formula & case & theory & remark & result \\
\hline
amorphous SiO₂ surface with 1.4 free OH/nm² & etch step (*O)3SiF + HCl(g) → (*O)2SiClF + *OH (HCl breaking the Si-O back bond), attack on the 1.65 Å bond of the Si with pre-reaction bonds to F (1.58 Å) and O (1.63, 1.63, 1.65 Å), in a cell of 1.45 nm² & transition-state theory on RPBE//r2SCAN+rVV10 & r2SCAN+rVV10 missed its lab check on barriers; one patch of a glass that a learned potential made; one site of one small amorphous model; other bonds change too; the surface is metastable, as it has a lower form & common logarithm of the rate in s⁻¹ per empty site for crossing the barrier from the gas at 1 Torr and 25 °C -22.6; common logarithm of the rate in s⁻¹ per empty site for crossing the barrier from the gas at 1 Torr and 250 °C -12.0; common logarithm of the rate in s⁻¹ per empty site for crossing the barrier from the gas at 1 Torr and 600 °C -6.2 \\
Si(100) 2×1 with both atoms of every dimer bearing one H & etch step (*Ge)2(*GeH)SiF + HF(g) → (*Ge)2SiF2 + *GeH2 (HF breaking the Si-Ge dimer bond; Ge in place of three of the site's Si neighbours), in-plane supercell area: 1.18 nm2 & transition-state theory on HSE06-D3(BJ)//r2SCAN+rVV10 & r2SCAN+rVV10 missed its lab check on barriers & log10 of the pseudo-first-order rate constant in s⁻¹ per free site, from the gas at 1 Torr and 25 °C -16.1; log10 of the pseudo-first-order rate constant in s⁻¹ per free site, from the gas at 1 Torr and 250 °C -7.8; log10 of the pseudo-first-order rate constant in s⁻¹ per free site, from the gas at 1 Torr and 600 °C -3.3; log10 of the unimolecular rate constant in s⁻¹ at 25 °C, adsorbed state to transition state -10.5; log10 of the unimolecular rate constant in s⁻¹ at 250 °C, adsorbed state to transition state -0.7 \\
clean Si(001)-(2×1) & reaction SiH2Cl2(g) → SiHCl2* + H* (dissociative adsorption) at neighbouring atoms of two dimers in one row (bare Ge and bare Ge), 2.36 nm² simulation cell & transition-state theory on HSE06-D3(BJ)//r2SCAN+rVV10 & r2SCAN+rVV10 missed its lab check on barriers; a state with two lone dangling bonds may have a lower, spin-polarized form & lg(r/s⁻¹) per free surface site, gas → TS, 1 Torr, 400 °C 1.5; lg(r/s⁻¹) per free surface site, gas → TS, 1 Torr, 600 °C 1.5; lg(r/s⁻¹) per free surface site, gas → TS, 1 Torr, 800 °C 1.5; lg(r/s⁻¹) per free surface site, gas → TS, 1 Torr, 1000 °C 1.6; log10 of the rate coefficient in s⁻¹ for crossing the barrier out of the adsorbed state at 400 °C 8.2; log10 of the rate coefficient in s⁻¹ for crossing the barrier out of the adsorbed state at 600 °C 9.0 \\